Computed values

* wurtzite gallium(III) arsenide (P6_3mc, no. 186): SCAN calculated bandgap energy 0.67 eV; vs experiment: GaAs (phase not stated): band gap 1.42 eV (approximate, undoped)
* NaZn2Ge2 (I4/mmm, no. 139), +2% uniaxial strain along [001]: r2SCAN D(E) averaged from about 0.2 eV below to about 0.2 eV above EF 0.182 states/eV per atom, strain energy 2.691 meV/atom, uniaxial stress σ (positive in tension) 2.514 GPa
* Zr2Ga3Al3 (I-4m2), -0.8% biaxial strain in the (001) plane: PBEsol a-axis lattice constant 3.937 Å, c-axis length 17.15 Å, density 5.904 g/cm³, average nearest-neighbour interatomic distance 2.787 Å, shortest Al–neighbor distance in the first coordination shell 2.784 Å, largest Al–ligand distance in the first coordination shell 3.005 Å
* Heusler TaRu2Al (Fm-3m): WC (remark: without LO-TO splitting) ω_max(Γ) 306 1/cm
* Hf2TiSiO8 (I-4m2, no. 119), +3.6% shear strain between [110] and [001]: GW (G₀W₀@PBEsol) calculated bandgap energy 6.18 eV
* BaSrZr2O6 (Imm2, no. 44): r2SCAN+rVV10 atomic volume 14.3 Å^3/atom
* MgAl3 (Cmmm, no. 65): PET-OMat-S (machine-learned potential) bulk elastic modulus 58 GPa
* Sr2AsF (P4/mmm), -3% biaxial strain in the (001) plane, other dimensions held: PBEsol average nearest-neighbour interatomic distance 2.610 Å, shortest As–neighbor distance in the first coordination shell 3.168 Å, largest As–ligand distance in the first coordination shell 3.168 Å